Q: What does DFT-HSE06 give for Sc2SbBi (P6_3/mmc) (+1.5% (0001) biaxial strain, out-of-plane dimension fixed)?
A: The lowest optical phonon at the zone centre (negative if imaginary) is 55.29 cm⁻¹.

Task: estimate the DFT-PBEsol result for BaPt (P6_3/mmc).
Answer: lowest optical phonon at the zone centre (negative if imaginary) 54.88 cm⁻¹

Q: What does PET-OMAD-S (machine-learned potential) give for CsLiTe (P-6m2)?
A: The lowest optical phonon at the zone centre (negative if imaginary) is 60.36 cm⁻¹, the mean lattice thermal conductivity at 300 K is 0.985 W/(m K), the lattice thermal conductivity across the c axis at 300 K is 1.058 W/(m K), the lattice thermal conductivity along the c axis at 300 K is 0.841 W/(m K) and the mean lattice thermal conductivity at 300 K with a single isotope of each element is 1.020 W/(m K).

Task: estimate the rVV10 result for Ge2SSe3 (Cm) (-1.2% biaxial strain in the (001) plane).
Answer: lowest optical phonon at the zone centre (negative if imaginary) 60.61 cm⁻¹